When a free-standing (210) film of 3 cation layers cut from antipolar orthorhombic (Pbca) HfO2 (indexed on a 10.0 × 5.2 × 5.0 Å cell, bare) is calculated with HSE06 on r2SCAN+rVV10 geometries (remark: not checked against measurements; it may have no barrier to the lower form; only metastable), the surface energy (mean of both faces) is 1.87 J/m2, the energy relative to the bulk monoclinic (P21/c) phase is 1470.6 meV per cation and the magnitude of the difference between its faces' vacuum levels is 0.03 eV.